CsKCu2TeS [Pmmn], Ni on Cu's site; the study of a defect (r2SCAN, against HSE06's band edges); ΔE_f of the defect at midgap under optimal growth conditions for its formation 0.78 eV
Fe8Co2Si [C2/m]; r2SCAN; bulk modulus B 181 GPa
Al5Si [Cmmm, no. 65]; r2SCAN; mean formation energy of a set of vacancies 0.37 eV
CaNaSbO4 [P4122, no. 91]; r2SCAN; average volume per atom 14.4 A^3/atom
magnesium scandium selenide spinel (310); r2SCAN; surface formation energy 0.65 J m-2
PbCd2HfO6 [P21/c], neutral O vacancy, O-rich; r2SCAN; defect formation energy 2.43 eV
Sn8AlPd40Sc7 [I4/mmm, no. 139]; r2SCAN; heat of formation -0.69 eV/atom
Be2GaGeSiN5 [C2221]; r2SCAN; density 4.63 g/cm^3; energy relative to the most stable decomposition products 32 meV per atom; cohesive energy of the solid 5.26 eV/atom